Calculated properties

With DFT-HSE06, we obtain for Al8N4AsP3 (Cm, No. 8) (+0.75% strain applied along the [010] axis) a V/N of 14.8 A^3/atom.
With rev-vdW-DF2, we obtain for ScICl (P1, No. 1) (-0.75% equibiaxial strain in (001)) a V/N of 28.2 A^3/atom.
With MACE-MPA-0 (machine-learned potential), we obtain for Cu2ZnGeTe4 (Fmm2) a V/N of 28.4 A^3/atom.
With DFT-r2SCAN, we obtain for Cd3PtAu2 (P4/mmm, No. 123) a V/N of 18.3 A^3/atom.
With MACE-MPA-0 (machine-learned potential), we obtain for NiGe2 (Cmce, No. 64) (-1% equibiaxial strain in (010)) a V/N of 15.2 A^3/atom.
Calculations on ZnGaAlSe3Te (P1, No. 1) with DFT-r2SCAN yield a V/N of 25.9 A^3/atom.
Calculations on Hf2MoSiC4 (P3m1) (P3m1 order with 10% unlike pairs) with DFT-PBEsol yield a V/N of 13.5 A^3/atom.
With MACE-MPA-0 (machine-learned potential), we obtain for Ni4AgGa (Cmmm, No. 65) a V/N of 12.5 A^3/atom.
With DFT-r2SCAN, we obtain for In3Ga4BAs8 (P3m1) a V/N of 23.8 A^3/atom.
Calculations on Ru4Pt3 (I4/mmm, No. 139) with DFT-PBEsol yield a V/N of 14.0 A^3/atom.
With vdW-DF2, we obtain for ZrSnS4 (P-4m2, No. 115) (-2% strain applied along the [001] axis) a V/N of 25.6 A^3/atom.
With DFT-PBEsol, we obtain for Pd2Al3 (P6_3/mmc, No. 194) a V/N of 16.8 A^3/atom.